Computed values

We ran r2SCAN+rVV10//PBE0-D3(BJ) on the gas-phase reaction CoF2 → CoF + F and found that its enthalpy change for the reaction at 298 K is 532.5 kJ mol⁻¹.

We ran LAK + Boltzmann transport with a constant mean free path on rhombohedral NbBe3 (space group R-3m) (r2SCAN-optimized geometry) (remark: the same calculation in r2SCAN missed its lab check) and found that its apparent carrier conc. n_Hall at 295 K (from magnitude of avg. RH) is 1.83 ×10²² cm⁻³ and its μH/λ at 295 K (mean free path λ in nm) is 1.75 cm²/(V s).

We ran r2SCAN-D4//ωB97X-D3(BJ) on the gas-phase dissociative electron attachment e⁻ + MoOCl(OEt) → MoCl(OEt) + O⁻ (remark: not checked against measurements) and found that its reaction threshold energy from thermochemistry at 0 K is 5.35 eV.

We ran ωB97M-V//r2SCAN+rVV10 on the reaction Si-H* + HfCl4 → Si-HfCl3* + HCl (ligand exchange on a hydrogen-ended surface) on Si(110), with one H on each top Si atom (in-plane supercell area 1.25 nm²) (remark: not checked against measurements) and found that its activation barrier relative to the adsorbed state is 2.21 eV, its ΔETS with reactants at infinite separation as reference is 1.75 eV, its backward barrier from the adsorbed products is 0.38 eV and its ΔE‡_overall, largest rise from any state to a subsequent one, desorption step included is 2.21 eV.

We ran r2SCAN + Boltzmann transport with a constant mean free path on cubic LiMgAuSn (space group F-43m) (r2SCAN-optimized geometry) (remark: not checked against measurements; the lattice has imaginary phonons at 295 K in one or more functionals) and found that its Δρ⊥/ρ0 (orbital, averaged over three axes, Bλ = 100 T·nm) is 2.3 %, its Δρ⊥/ρ0 (orbital, averaged over three axes, Bλ = 1000 T·nm) is 73 %, its orbital LMR at B × MFP = 100 T nm (mean of three axes) is 2.1 % and its orbital LMR at B × MFP = 1000 T nm (mean of three axes) is 29 %.

We ran RPBE on a •N≡Ga3 center near the SiO2 interface with polar GaN surfaces (0.8 Å into the GaN from interface 2, the N face, (000-1), of GaN against SiO2, total charge 0, reaction: N• + H2 → N-H + H) (remark: one path at one site in one model; the reactants have a lower arrangement; not checked against measurements) and found that its initial-state energy, EIS, with the lone neutral dangling bond and H2 in the gas phase as the energy zero is 1.09 eV.

We ran LDA on monoclinic (P21/c) HfO2 with Ce on 12.5% of the cation sites (clamped to the polar phase's (001) plane at 0% biaxial strain, in its own lowest orientation, one quasi-random Hf28Ce4O64 cell) (remark: not checked against measurements) and found that its shortest cell edge in the pseudocubic setting is 5.032 angstrom, its intermediate-length cell edge in the pseudocubic setting is 5.218 angstrom and its longest edge of the pseudocubic cell is 5.259 angstrom.

We ran ωB97X-D3(BJ) on the gas-phase reaction CoCp(CO) + cyclo[NHSiH2NHSiH2] → CoH(cyclo[NSiH2NHSiH2])Cp(CO) (second reactant: a molecular model of a silazane ring of two Si; surface modeled: silicon nitride) and found that its partial charge on the product's cobalt atom (Hirshfeld scheme) is 0.12 e.

We ran ωB97M-V//r2SCAN+rVV10 on the reaction SiHCl(g) + H* → SiH2Cl* (insertion in a surface bond) at a surface Ge atom next to Ge on H-passivated Si(001)-(2×1) (in-plane supercell area 2.36 nm²) (remark: not checked against measurements; a lower path may exist) and found that its activation barrier relative to the adsorbed state is 0.38 eV, its ΔETS with reactants at infinite separation as reference is -0.33 eV and its reverse activation barrier Ea(rev) is 2.10 eV.

When the reaction WF6 → WF5* + F* on bare TiN(100) (1.16 nm² cell) is calculated with r2SCAN+rVV10, the W–F separation at the saddle point for the bond that breaks is 2.82 angstrom, the lower bound on the imaginary frequency of the transition state is 136 1/cm and the zero-point correction to the TS energy referenced to the separated reactants is 0.00 eV.

We ran rev-vdW-DF2 on MoO2I(ads) → MoOI(ads) + O(ads) on the Mo(321) surface (remark: this method missed its lab check) and found that its energy barrier for the surface reaction from the adsorbed initial state is 0.15 eV.

When the reaction SiBr3Cl* → SiBr2Cl* + Br* on Si-terminated ZrSi2(021) (axes c < a < b) is calculated with harmonic transition-state theory on rev-vdW-DF2 (remark: this method missed its lab check on barriers), the log10(kf/s⁻¹) at 200 °C is 11.8, the log10(kf/s⁻¹) at 300 °C is 12.0, the log10(kf/s⁻¹) at 400 °C is 12.1, the 300 °C reverse rate constant per site at unit coverages, log10(k/s⁻¹) is -4.4 and the log₁₀ of the surface reaction probability per collision from the gas phase at 300 °C is -1.2.

We ran r2SCAN+rVV10 on a surface Ni atom (bonded to 5 Al and 4 Ni, and to Cl of the adsorbate; 0.2 Å below the adsorbate-free surface's top heavy atom; one of 2 alike) beside reacted ClF3 (split into Cl (on Al and Ni) and 3 × F (on Al)) on bare (110) face of NiAl (areal coverage of 1.08 per square nanometer) (remark: other products may be lower) and found that its minimum bond distance r_min(Ni–Al) is 2.37 angstrom, its longest Ni–Al bond length is 2.57 angstrom, its minimum Ni–Ni bond length is 2.69 angstrom, its maximum bond distance r_max(Ni–Ni) is 2.91 angstrom and its bond length between surface Ni and adsorbate Cl is 2.38 angstrom.

We ran HSE06 on r2SCAN+rVV10 geometries on Ge-substituted Pbca ZrO2 (antipolar orthorhombic), Ge/(all cations) = 6.25% (lattice-matched to the polar phase's (001) plane under -2% biaxial strain, own minimum-energy orientation, cation disorder from a single Zr30Ge2O64 SQS) (remark: not checked against measurements) and found that its highest occupied level relative to that of the polar Pca2_1 film, aligned at the anions is 0.08 eV and its E_CBM − E_CBM(polar Pca21 film), aligned at the anions is -0.28 eV.

We ran harmonic transition-state theory on r2SCAN+rVV10//rev-vdW-DF2 on the reaction Ru(PhEt)(chd)* → Ru(cyclo[C(CHCH3)CHCHCHCHCH])(chd)* + H* on Ru(0001) precovered with 3.8 NH per nm² (1.59 nm² cell, PhEt: ethylbenzene, chd: 1,3-cyclohexadiene) (remark: the same calculation in rev-vdW-DF2 missed its lab check on clean surfaces' barriers; may be too fast, as any rise to the separated fragments isn't counted) and found that its log10(kf/s⁻¹) at 200 °C is 9.4, its log10(kf/s⁻¹) at 300 °C is 10.0 and its log10(kf/s⁻¹) at 400 °C is 10.5.

We ran RPBE//rev-vdW-DF2 on MeCp adsorbed on Ir(211) (remark: the same calculation in rev-vdW-DF2 missed its lab check) and found that its E_f (vs. CH4(g), H2(g)) is 5.60 eV.

We ran r2SCAN+rVV10 on the reaction N-H* + MoF6 → N-MoF5* + HF on NH2/OH/NH-terminated amorphous Si2N2O (1.7, 3.4 and 3.4 groups/nm², respectively) (in-plane cell area 1.18 nm²) (remark: this method missed its lab check on barriers; includes a surface proton's move; its edge-sharing tetrahedra may be unusually reactive; one patch of a glass that a learned potential made; the slab has a lower form) and found that its activation energy from the adsorbed state is 1.10 eV.

We ran r2SCAN+rVV10 on isolated Cr atom on suspended pristine graphene (adatom at its adsorption site, supercell with 72 sheet atoms) and found that its work function of the atom-bearing side is 4.05 eV.

We ran RPBE on rescaled PBEsol geometries on a free-standing [111] nanowire (d = 1.26 nm) of cubic cobalt monoaluminide (space group Pm-3m) (54 atoms/cell, cell formula Al27Co27) (remark: functionals differ widely on its moments) and found that its max. site magnetic moment is 0.82 μ_B, its min. on-site moment μ_min (negative if antiparallel to μ_max) is -0.02 μ_B and its signed sum of atomic magnetic moments in the 54-atom cell is 11.25 μ_B.

When an O atom (bonded to 2 In and 1 Ga at 1.81 to 2.11 Å) (the lower in coupling of 2 such) in amorphous indium gallium zinc oxide with an atomic ratio of In:Ga:Zn = 1:2:1 (defect-free, melt-quenched sample 2) is calculated with r2SCAN with semicore states (remark: such values missed their lab check; a learned potential made the glass), the C_Q (e²qQ/h) of ¹⁷O is 5.03 MHz.

We ran r2SCAN on a Ga atom (bonded to 5 O; 3.33 Å from the defect) at interstitial H (charge -1; as H on metal; nearest metals Zn at 1.8 Å, In at 1.8 Å, In at 2.8 Å, Ga at 2.9 Å and In at 3.0 Å) in amorphous indium gallium zinc oxide with an atomic ratio of In:Ga:Zn = 4:1:1 (remark: not checked against measurements; a learned potential made the glass; usually not the lowest form at this charge; without the cell's charged background, about 0.2 eV higher per unit of positive charge; with the core hole its sign may differ) and found that its Ga 1s binding energy shift without final-state effects, relative to the Ga average in the defect-free film is -0.23 eV and its initial-state gallium 1s core-electron binding energy minus that of the same atom without the defect is -0.11 eV.

When the gas-phase dissociative electron attachment e⁻ + RuMe(CO) → RuMe⁻ + CO is calculated with r2SCAN-D4//ωB97X-D3(BJ) (remark: not checked against measurements), the reaction threshold energy from thermochemistry at 0 K is 1.68 eV.

When the aqueous cleavage of the Si-N bond of Si(NH2)3-NHSiH3 (a cluster model of silicon nitride) by H3PO4 (3 further explicit waters, etchant at 1 mol/L, associative path) is calculated with DLPNO-CCSD(T)/CBS//B3LYP-D4 plus ωB97M-V/SMD solvation (remark: this method missed its lab check), the ΔG(separated reactants → reactant complex) at 25 °C is -3.4 kJ mol⁻¹, the G_rel of the 1st TS (forming Si–O bond, 25 °C, zero at separated reactants) is 16.0 kJ mol⁻¹, the Gibbs free energy of the first intermediate (adduct) relative to the separated reactants at 25 °C is -31.9 kJ mol⁻¹, the Gibbs free energy change from the isolated reactants to the second transition state (involving 2 H transfers) at 25 °C is -6.9 kJ mol⁻¹, the Gibbs free energy of the second intermediate (adduct) relative to the separated reactants at 25 °C is -62.6 kJ mol⁻¹ and the free energy of the third transition state (2 hydrogen transfers) relative to the isolated reactants at 25 °C is 0.5 kJ mol⁻¹.

We ran PBEsol on wurtzite AlN ((0001) film at +1% biaxial strain, lowest unconstrained path found for polarization reversal in 48 formula units) (remark: not checked against measurements) and found that its ΔEsw (switching barrier) is 89.2 meV per formula unit.

We ran LAK on r2SCAN geometries on an In atom (bonded to 6 O; 3.09 Å from the defect) at interstitial H (charge -1; as a hydroxyl; nearest metals Zn at 2.6 Å, In at 2.8 Å, In at 2.9 Å, In at 3.1 Å and In at 3.1 Å) in amorphous indium gallium zinc oxide with an atomic ratio of In:Ga:Zn = 5:1:3 (remark: such values missed their lab check, which had only other elements; a learned potential made the glass; metals trap two of the electrons, and in HSE06 such forms are almost never as stable as charge +1; includes a lasting rearrangement of the glass) and found that its ¹¹⁵In NMR quadrupolar coupling parameter C_Q is -277 MHz.

When POF3(ads) → PF2O(ads) + F(ads) on the Rh(111) surface is calculated with optB88-vdW//rev-vdW-DF2 (remark: the same calculation in rev-vdW-DF2 missed its lab check; no saddle, as the path falls straight to the products), the barrier along the proposed path, relative to the adsorbed reactant is 0.02 eV and the top of the proposed energy profile, with the gas-phase reactant as the zero of energy is -0.50 eV.

We ran transition-state theory with Eckart tunneling on r2SCAN-D4//ωB97X-D3(BJ) on the gas-phase reaction Hf(CH3)2Cp2 + SiH3OH → Hf(OSiH3)(CH3)2Cp + CpH (second reactant: a molecular model of a lone silanol, in its smallest model; surface modeled: silica) (remark: not checked against measurements; part of the path wasn't followed, so the barrier may be higher) and found that its log10 k at 100 °C (high-pressure limit, k in cm³ molecule⁻¹ s⁻¹) is -22.0, its log10 k at 200 °C (high-pressure limit, k in cm³ molecule⁻¹ s⁻¹) is -20.6, its log10 k at 300 °C (high-pressure limit, k in cm³ molecule⁻¹ s⁻¹) is -19.6 and its log10 k at 400 °C (high-pressure limit, k in cm³ molecule⁻¹ s⁻¹) is -18.9.

When the reaction Ga(acac)2* + F* + Sn(acac)2(g) → Ga(acac)3* + SnF(acac)(g) at the added Ga atom (originally bonded to 6 F) on GaF3(01-12) carrying one additional GaF3 formula unit (2.01 nm² slab cell) is calculated with r2SCAN+rVV10 (remark: not checked against measurements; a state may be metastable; crowded by its periodic images), the reaction energy of ligand uptake is 0.20 eV.

When the etch step (*N)2(*NH)SiH + HF(g) + H2O(g) → (*N)2(*NH)SiF + H2(g) + H2O(g) (HF replacing H, with H2O as the proton's relay) on (0001) face of beta-Si3N4 carrying 6.0 NH2 and 6.0 NH groups per square nanometer (A_cell = 1.50 nm²) is calculated with r2SCAN+rVV10 (remark: charges from the smooth valence density), the q_Bader(reacting Si) at the TS is 3.04 e, the q_Bader(reacting F) at the TS is -0.83 e and the q_Bader(reacting O) at the TS is -1.24 e.

We ran B2GP-PLYP-D3(BJ)//ωB97X-D3(BJ) on the electron-attachment-induced fragmentation of vapor-phase TeO2Br into TeOBr⁻ and neutral O (remark: not checked against measurements; a ground state's spin is unsure) and found that its reaction threshold energy from thermochemistry at 0 K is 0.06 eV.

We ran PBEsol + Landauer transport on the L10 TiAl(101) / 4 atomic planes of hcp Ru(0001) / L10 TiAl(101) junction (listed from the bottom up, matched at 2:4:2 surface cells, strained by up to 2.7%, close-packed rows parallel, the two leads aligned) (remark: the same calculation in r2SCAN missed its lab check on sharp joins of pure metals; an idealized interface; its magnetic state is unsure) and found that its RA of the spin-up channel alone is 2.89 fΩ m² and its specific resistance, ↓ spin channel only is 2.89 fΩ m².

When Fe single atom + V_Se(top) in free-standing 1H-MoSe2 monolayer (at the top of the penetration barrier) is calculated with r2SCAN+rVV10, the Δz from the sheet mid-plane (positive upward) is -3.07 angstrom, the net atomic charge of Fe from Bader analysis is 0.69 e, the μ_Fe (Hirshfeld) is 2.96 μ_B, the net magnetic moment (spin) is 4 μ_B, the minimum Fe–Se distance is 2.29 angstrom and the deformation energy, E_def, of the 2D sheet is 0.31 eV.